Computed values

According to r2SCAN meta-GGA, the Hf3Ca/a-SiO2 interface (remark: a learned potential made the glass) has an EWF of 3.02 eV, a vacuum work function of the separated metal slab of 2.66 eV and an unrelaxed W_sep of 2.81 J/m².
According to r2SCAN meta-GGA, Sr3Fe on amorphous ZrO2 (remark: a learned potential made the glass; this method failed a lab check: effective work function on HfO₂) has an EWF of 3.58 eV.
At the r2SCAN meta-GGA level, the SbSn/a-Al2O3 interface (remark: a learned potential made the glass; this method failed a lab check: effective work function on HfO₂) shows an EWF of 4.26 eV.
At the r2SCAN meta-GGA level, the Pt3Cr/a-SiO2 interface (remark: a learned potential made the glass) shows an EWF of 4.92 eV, a vacuum work function of the separated metal slab of 4.95 eV and an unrelaxed W_sep of 0.870 J/m².
According to r2SCAN meta-GGA, the Bi3Ir/a-HfO2 interface (remark: a learned potential made the glass; this method failed a lab check: effective work function on HfO₂) has an EWF of 4.35 eV.
At the r2SCAN meta-GGA level, the Ta3Rh/a-HfO2 interface (remark: a learned potential made the glass; this method failed a lab check: effective work function on HfO₂) shows an EWF of 3.86 eV.
At the r2SCAN meta-GGA level, AuTa on amorphous SiO2 (remark: a learned potential made the glass) shows an EWF of 4.31 eV, a vacuum work function of the separated metal slab of 4.42 eV and an unrelaxed W_sep of 0.355 J/m².
At the r2SCAN meta-GGA level, the Pb/a-ZrO2 interface (remark: a learned potential made the glass; this method failed a lab check: effective work function on HfO₂) shows an EWF of 4.13 eV.
At the r2SCAN meta-GGA level, CdZr on amorphous HfO2 (remark: a learned potential made the glass; this method failed a lab check: effective work function on HfO₂) shows an EWF of 3.57 eV.
According to r2SCAN meta-GGA, the Pt3Ag/a-Al2O3 interface (remark: a learned potential made the glass; this method failed a lab check: effective work function on HfO₂) has an EWF of 4.83 eV.
At the r2SCAN meta-GGA level, the Ga3Cr/a-HfSiO4 interface (remark: a learned potential made the glass; this method failed a lab check: effective work function on HfO₂) shows an EWF of 4.19 eV.
At the r2SCAN meta-GGA level, the Sc3Ca/a-Al2O3 interface (remark: a learned potential made the glass; this method failed a lab check: effective work function on HfO₂) shows an EWF of 3.41 eV.
According to r2SCAN meta-GGA, IrSc on amorphous ZrO2 (remark: a learned potential made the glass; this method failed a lab check: effective work function on HfO₂) has an EWF of 3.73 eV.
According to r2SCAN meta-GGA, the Ga3Cu/a-Al2O3 interface (remark: a learned potential made the glass; this method failed a lab check: effective work function on HfO₂) has an EWF of 3.86 eV.
At the r2SCAN meta-GGA level, the Al3Co/a-Al2O3 interface (remark: a learned potential made the glass; this method failed a lab check: effective work function on HfO₂) shows an EWF of 3.71 eV.
According to r2SCAN meta-GGA, the AlTl/a-Al2O3 interface (remark: a learned potential made the glass; this method failed a lab check: effective work function on HfO₂) has an EWF of 3.63 eV.
According to r2SCAN meta-GGA, the HfRh/a-Al2O3 interface (remark: a learned potential made the glass; this method failed a lab check: effective work function on HfO₂) has an EWF of 3.95 eV.
At the r2SCAN meta-GGA level, RhSi on amorphous HfO2 (remark: a learned potential made the glass; this method failed a lab check: effective work function on HfO₂) shows an EWF of 4.07 eV.
At the r2SCAN meta-GGA level, NbV on amorphous HfO2 (remark: a learned potential made the glass; this method failed a lab check: effective work function on HfO₂) shows an EWF of 3.69 eV.
At the r2SCAN meta-GGA level, CoTi on amorphous HfO2 (remark: a learned potential made the glass; this method failed a lab check: effective work function on HfO₂) shows an EWF of 3.68 eV.
According to r2SCAN meta-GGA, Ag on amorphous HfO2 (remark: a learned potential made the glass; this method failed a lab check: effective work function on HfO₂) has an EWF of 4.00 eV.
According to r2SCAN meta-GGA, Nb3Cu on amorphous Al2O3 (remark: a learned potential made the glass; this method failed a lab check: effective work function on HfO₂) has an EWF of 3.89 eV.
According to r2SCAN meta-GGA, the Ir/a-Al2O3 interface (remark: a learned potential made the glass; this method failed a lab check: effective work function on HfO₂) has an EWF of 4.86 eV.
According to r2SCAN meta-GGA, the In3Ti/a-ZrO2 interface (remark: a learned potential made the glass; this method failed a lab check: effective work function on HfO₂) has an EWF of 3.89 eV.
According to r2SCAN meta-GGA, the AgAl/a-Al2O3 interface (remark: a learned potential made the glass; this method failed a lab check: effective work function on HfO₂) has an EWF of 3.74 eV.
At the r2SCAN meta-GGA level, Cr3Pt on amorphous SiO2 (remark: a learned potential made the glass) shows an EWF of 4.30 eV, a vacuum work function of the separated metal slab of 4.39 eV and an unrelaxed W_sep of 1.07 J/m².
According to r2SCAN meta-GGA, the TiZr/a-ZrO2 interface (remark: a learned potential made the glass; this method failed a lab check: effective work function on HfO₂) has an EWF of 3.71 eV.
According to r2SCAN meta-GGA, Ti3Ag on amorphous ZrO2 (remark: a learned potential made the glass; this method failed a lab check: effective work function on HfO₂) has an EWF of 3.72 eV.
At the r2SCAN meta-GGA level, the LaTa/a-Al2O3 interface (remark: a learned potential made the glass; this method failed a lab check: effective work function on HfO₂) shows an EWF of 3.38 eV.
At the r2SCAN meta-GGA level, the Ga3Zr/a-SiO2 interface (remark: a learned potential made the glass) shows an EWF of 4.17 eV, a vacuum work function of the separated metal slab of 4.35 eV and an unrelaxed W_sep of 0.144 J/m².
At the r2SCAN meta-GGA level, the Au3Fe/a-SiO2 interface (remark: a learned potential made the glass) shows an EWF of 4.88 eV, a vacuum work function of the separated metal slab of 5.12 eV and an unrelaxed W_sep of 0.078 J/m².
According to r2SCAN meta-GGA, Sr on amorphous HfSiO4 (remark: a learned potential made the glass; this method failed a lab check: effective work function on HfO₂) has an EWF of 3.63 eV.